First-principles data

A Ga atom (bonded to 5 O; to 4 O without the defect; 3.33 Å from the defect) at an O vacancy holding one H (charge +1; as H on metal; the missing O was bonded to 2 In and 1 Zn; nearest metals Zn at 1.8 Å, In at 2.1 Å, In at 2.1 Å, Ga at 3.3 Å and Zn at 3.5 Å) in melt-quenched amorphous InGaZnO$_{4}$ (quench rate 3 K/ps) was studied in LAK on r2SCAN geometries (remark: such values missed their lab check; a learned potential made the glass), where its quadrupole coupling C_Q of ⁷¹Ga equals -12.5 MHz.